Computed values

[HISS] wurtzite GaN (P63mc), point defect H_i, net magnetization 1 μB (q = 0), 0 μB (q = -1) (remark: one charge is never the lowest (negative U); this method missed its lab check): transition level above valence band (0/-1) = 2.40 eV, transition level below conduction band (0/-1) = 1.66 eV
[HSE06 + a hydrogenic model with r2SCAN's band mass] monoclinic As2Te3, point defect Li_i (remark: a lower state may be missing; spin-orbit coupling matters here, and is left out; this method missed its lab check): transition level above valence band (+1/0) = 0.75 eV, transition level below conduction band (+1/0) = 0.00 eV
[DFT (r2SCAN)] diamond cubic Si, Li_i–V_Si pair, net magnetization 3 μB (q = 0), 2 μB (q = -1) (remark: the spin is unsure; this method missed its lab check): transition level above valence band (0/-1) = 0.50 eV, transition level below conduction band (0/-1) = 0.28 eV
[G₀W₀@r2SCAN + r2SCAN relaxation energies] wurtzite AlN (P63mc), point defect Pb_Al (remark: spin-orbit coupling matters here, and is left out; the host's gap may be too narrow; not converged with the cell's size; not checked against measurements): transition level above valence band (+1/0) = 3.73 eV, transition level above valence band (0/-1) = 3.93 eV
[hybrid DFT (HSE06)] alpha-quartz SiO2 (P3221), Be on Si's site, net spin 1 μB at charge -1 and 0 μB at charge -2: transition level above valence band (-1/-2) = 3.44 eV, transition level below conduction band (-1/-2) = 4.38 eV
[hybrid DFT (HSE06)] monoclinic HfO2 (P21/c), Ru on Hf's site, net spin 1 μB at charge -3 and 0 μB at charge -4, in a metastable form at charge -3 (remark: one charge is never the lowest (negative U)): transition level above valence band (-3/-4) = 4.78 eV, transition level below conduction band (-3/-4) = 0.94 eV
[HISS] Ge-I, point defect Rh_Ge, net magnetization 1 μB (q = 0), 0 μB (q = -1) (remark: this method missed its lab check): transition level above valence band (0/-1) = 0.57 eV, transition level below conduction band (0/-1) = 0.49 eV
[hybrid DFT (HSE06)] hexagonal La2O3 (P-3m1), Er on La's site (remark: r2SCAN misplaces the host's 4f levels; the host's gap may be too narrow; the carriers may be the host's own): transition level above valence band (0/-1) = 4.96 eV, transition level below conduction band (0/-1) = 0.32 eV
[r2SCAN+rVV10+SOC] Bi on S's site in free-standing monolayer 2H-WS2 (remark: such values missed their lab check): transition level above valence band (+1/0) = -0.19 eV, transition level below conduction band (+1/0) = 1.91 eV, transition level relative to the vacuum level (+1/0) = -5.92 eV, transition level above valence band (0/-1) = 0.79 eV, transition level below conduction band (0/-1) = 0.92 eV, transition level relative to the vacuum level (0/-1) = -4.93 eV
[rev-vdW-DF2] single In atom adsorbed on a suspended h-BN monolayer (remark: such values missed their lab check): transition level above valence band (+1/0) = 1.75 eV, transition level relative to the vacuum level (+1/0) = -4.22 eV
[hybrid DFT (HSE06)] 4H-SiC (P63mc), F_i–F_i pair, lowest-energy configuration for each charge state (remark: the pair may not be bound; not checked against measurements): transition level above valence band (0/-2) = 2.01 eV, pressure coefficient of the transition level's height above the valence band (0/-2) = 3 meV/GPa, pressure coefficient of the transition level's depth below the conduction band (0/-2) = -1 meV/GPa
[r2SCAN with HSE06 band edges] c-In2O3, point defect Mn_In, Wyckoff 24d, CN = 6 (O), d_avg = 2.19 Å (remark: less sure for a partly filled d or f shell; the carriers may be the host's own; a charge may not be stable; the host's gap may be too narrow; this method missed its lab check): transition level above valence band (+2/+1) = 0.48 eV, transition level below conduction band (+2/+1) = 2.12 eV
[r2SCAN with HSE06 band edges] Si2ON2 (Cmc21), point defect C_Si (remark: an unsure finite-size correction; the host's gap may be too narrow; the carriers probably lie mostly on the host's atoms): transition level above valence band (0/-2) = 5.24 eV, transition level below conduction band (0/-2) = 1.38 eV
[rev-vdW-DF2] (O2)_Se in free-standing monolayer InSe (remark: one charge is never the lowest in HSE06 (negative U); such values missed their lab check): transition level above valence band (0/-1) = 2.21 eV, transition level below conduction band (0/-1) = -0.75 eV, transition level relative to the vacuum level (0/-1) = -3.95 eV, transition level above valence band (-1/-2) = 1.91 eV, transition level below conduction band (-1/-2) = -0.45 eV, transition level relative to the vacuum level (-1/-2) = -4.25 eV
[rev-vdW-DF2] Te substitutional at the Ga site of freestanding single-layer GaTe (remark: such values missed their lab check): transition level above valence band (-1/-2) = 2.19 eV, transition level below conduction band (-1/-2) = -0.74 eV, transition level relative to the vacuum level (-1/-2) = -3.31 eV
[hybrid DFT (HSE06)] substitutional defect Hf_Se in an unsupported 2H-WSe2 sheet one monolayer thick (remark: such values missed their lab check): transition level above valence band (+1/0) = 0.16 eV, transition level below conduction band (+1/0) = 1.92 eV, transition level relative to the vacuum level (+1/0) = -5.32 eV
[hybrid DFT (HSE06)] rhombohedral MoS2, point defect P_i (remark: a lower state may be missing; this method missed its lab check): transition level above valence band (0/-1) = 0.10 eV, transition level below conduction band (0/-1) = 1.24 eV
[r2SCAN+rVV10 with HSE06 band edges] wurtzite CdSe, point defect Sn_Se (remark: spin-orbit coupling matters here, and is left out; an unsure finite-size correction): transition level above valence band (+4/+2) = 0.36 eV, transition level below conduction band (+4/+2) = 1.22 eV
[r2SCAN with HSE06 band edges] WO3 (P21/c), Mg on W's site (remark: the host's gap is unsure; the carriers probably lie mostly on the host's atoms): transition level above valence band (+1/-1) = 1.37 eV, transition level below conduction band (+1/-1) = 1.73 eV
[rev-vdW-DF2] V_Sn in free-standing monolayer 1T-SnS2 (remark: the same atoms are lower as another defect; such values missed their lab check): transition level above valence band (0/-1) = 1.79 eV, transition level below conduction band (0/-1) = -0.30 eV, transition level relative to the vacuum level (0/-1) = -5.16 eV, transition level above valence band (+2/0) = 0.16 eV, transition level below conduction band (+2/0) = 1.32 eV, transition level relative to the vacuum level (+2/0) = -6.78 eV
[hybrid DFT (HSE06)] YAl3N4 (Cm), point defect Ge_Al, atomically ordered alloy, substitution at the 2a Wyckoff site, 4 neighbouring N atoms, average site–N distance 1.96 Å (remark: the host's gap may be too narrow; this method missed its lab check): transition level above valence band (+1/-1) = 2.91 eV, transition level below conduction band (+1/-1) = 0.83 eV
[r2SCAN with HSE06 band edges] MgO (Fm-3m), interstitial Ni (remark: a lower state may be missing; less sure for a partly filled d or f shell; an unsure finite-size correction; the carriers may be the host's own; a charge may not be stable; the host's gap may be too narrow): transition level above valence band (+3/+2) = 0.38 eV, transition level below conduction band (+3/+2) = 6.16 eV
[DD-RSH-CAM] greenockite (CdS), point defect W_Cd (remark: spin-orbit coupling matters here, and is left out; not converged with the cell's size; less sure for a partly filled d or f shell): transition level above valence band (+1/0) = 2.76 eV, transition level below conduction band (+1/0) = 0.05 eV
[r2SCAN with HSE06 band edges + a polaron self-interaction correction] C-type Sc2O3, point defect Mg_Sc, Wyckoff 24d, CN = 6 (O), d_avg = 2.12 Å (remark: a charge may not be stable; the host's gap may be too narrow; the carriers probably lie mostly on the host's atoms; this method missed its lab check): transition level above valence band (0/-1) = 1.06 eV, transition level below conduction band (0/-1) = 4.63 eV
[DFT (r2SCAN)] alpha-Al2O3 (R-3c), point defect Ca_Al, net magnetization 1 μB (q = 0), 0 μB (q = -1) (remark: this method missed its lab check): transition level above valence band (0/-1) = 0.42 eV, transition level below conduction band (0/-1) = 6.73 eV
[r2SCAN+rVV10] Te vacancy filled by SH in a freestanding 2H-MoTe2 monolayer (remark: such values missed their lab check): transition level above valence band (+1/0) = 0.70 eV, transition level below conduction band (+1/0) = 0.48 eV, transition level relative to the vacuum level (+1/0) = -4.38 eV, transition level above valence band (0/-1) = 1.26 eV, transition level below conduction band (0/-1) = -0.09 eV, transition level relative to the vacuum level (0/-1) = -3.81 eV
[rev-vdW-DF2] a vacancy of Sn in free-standing monolayer SnO (remark: the same atoms are lower as another defect; an unsure charge correction; such values missed their lab check): transition level above valence band (+2/+1) = -0.65 eV, transition level below conduction band (+2/+1) = 3.70 eV, transition level relative to the vacuum level (+2/+1) = -6.23 eV
[DD-r2SCAN] cubic InP (F-43m), O_P–O_P pair, lowest-energy configuration for each charge state: transition level above valence band (+2/0) = 0.63 eV, pressure coefficient of the transition level's height above the valence band (+2/0) = -45 meV/GPa, pressure coefficient of the transition level's depth below the conduction band (+2/0) = 132 meV/GPa
[dielectric-dependent range-separated hybrid r2SCAN] Si on S's site in free-standing monolayer 1T-HfS2 (remark: such values missed their lab check): transition level above valence band (+2/0) = 1.91 eV, transition level below conduction band (+2/0) = 1.14 eV, transition level relative to the vacuum level (+2/0) = -5.58 eV
[hybrid DFT (HSE06)] substitutional defect I_Se in an unsupported 2H-MoSe2 sheet one monolayer thick (remark: such values missed their lab check): transition level above valence band (+1/0) = 1.16 eV, transition level below conduction band (+1/0) = 0.82 eV, transition level relative to the vacuum level (+1/0) = -4.57 eV
[DFT (r2SCAN)] monoclinic ZrO2 (P21/c), Te on O's site, on the O site with 4 Zr neighbours at a mean 2.21 Å, net spin 1 μB at charge +5 and 0 μB at charge +4, in a metastable form at charge +5 (remark: it has rearranged away from the named sites; one charge is never the lowest (negative U); an unsure charge correction; this method missed its lab check): transition level above valence band (+5/+4) = 0.25 eV, transition level below conduction band (+5/+4) = 3.91 eV
[G₀W₀@r2SCAN + r2SCAN relaxation energies] α-Si3N4, point defect O_N, Wyckoff position 6c, coordinated by 3 Si at an average distance of 1.73 Å (remark: the host's gap may be too narrow; not converged with the cell's size; not checked against measurements): transition level above valence band (+1/-1) = 4.51 eV